First-principles data

W6C5(110) slab (space group C2/m), 8.7 Å film by DFT (LDA) → mean density of states in a window of roughly ±0.2 eV centred on E_F 0.378 states/eV per atom
HfTi2N3 (space group P-3m1) by DFT-PBE → formation energy per atom -1.7 eV per atom
In2Ga3Al3N8 (space group Pm), neutral V_In center (site 1 of 2), 32-atom cell by DFT-PBEsol → mean outward relaxation of the nearest neighbours around the defect 0.075 angstrom, maximum host-atom displacement 0.181 angstrom
chalcopyrite CuGaTe2(110) slab (space group I-42d), 8.5 Å film by DFT (r2SCAN) → ionization energy 4.9 eV
C14 TaMn2(10-10) slab, 8.2 Å film by DFT-PBEsol (remark: doubtful) → calculated band gap 0.0 eV
Ta5NbC3N3 (space group Amm2) by DFT (r2SCAN) → mean density of states in a window of roughly ±0.4 eV centred on E_F 0.310 states/eV per atom
Li2PtF6 (space group P4_2/mnm) by HSE06@PBE → calculated smallest valence-to-conduction band gap at the same k-point 4.757 eV
CdI2-type MgI2 (space group P-3m1), sheet, 2 layers by PBE+D3(BJ) → ionization energy 6.3 eV
hcp Ge(0001) slab (space group P6_3/mmc), 5.0 Å film by PW91 → workfunction 4.5 eV [measured: Ge (Fd-3m): work function = 4.62 eV (mean of literature values)]
Hf2SnS6 (space group C2/m), sheet, 2 layers by r2SCAN+rVV10 → CBM effective mass 0.45 mₑ
ordered In0.5Ga0.5Se (space group R3m) by PBE+D3(BJ) → elastic modulus C13 11.96 GPa, elastic modulus C33 35.70 GPa, elastic modulus C44 11.02 GPa
MgZn3S2Se2 (space group P3m1) by r2SCAN+D3(BJ)-ATM → calculated smallest valence-to-conduction band gap at the same k-point 1.993 eV